At the DFT (r2SCAN) level, orthorhombic TiVO₄ (No. 30) (-3% strain along [001], no Poisson relaxation) shows a density of states within about 0.4 eV of the Fermi level of 0.265 states/eV per atom, a spin polarisation near the Fermi level of 99.71 %, a largest spin moment on one atom of 1.015 μB, an energy relative to the unstrained cell of 11.50 meV/atom and a uniaxial stress, positive in tension of -11.92 GPa.

According to PET-OMat-S (machine-learned potential), trigonal Nb₂CN (No. 156) (+1.2% uniaxial deformation along [11̄00]) has a volume of 14.0 Å³/atom.

At the DFT (PBE) level, Sn3SiO8 (C2/m) shows a hole mass (harmonic mean over directions) of 1.539 m_e.

According to HSE03, GeSi2O6 (C2) (+2.4% uniaxial strain along [100], other dimensions held) has a calculated band gap of 6.31 eV.

According to DFT (PBEsol), monoclinic PtNiGeSi (No. 11) (+1.5% uniaxial deformation along [010]) has a density of states within about 0.2 eV of the Fermi level of 0.357 states/eV per atom, an energy relative to the unstrained cell of 1.212 meV/atom and a uniaxial stress, positive in tension of 1.623 GPa.

At the SevenNet-l3i5 (machine-learned potential) level, Al6PAs3Sb2 (P3m1) (+1.6% biaxial strain in the (10-10) plane) shows a volume of 25.6 Å³/atom.

According to PET-MAD-S 1.6 (machine-learned potential), trigonal Ti₃W₃Al₂C₄ (No. 164) (under biaxial strain of -2.25% in the (101̄0) plane) has an energy relative to the unstrained cell of 15.11 meV/atom and a mean in-plane stress, positive in tension of -8.999 GPa.

According to DFT (PBEsol), SnGe9 (Imm2) has a formation energy of 0.02 eV/atom.